* CaSnO<sub>3</sub> (calcium metastannate) [Cmcm, No. 63]: QSGW calculated min. direct gap 5.678 eV
* Cr<sub>3</sub>Ge [Pm-3n, No. 223], (111) plane strained biaxially by -4.5%: HSE06 atomic volume 11 A^3/atom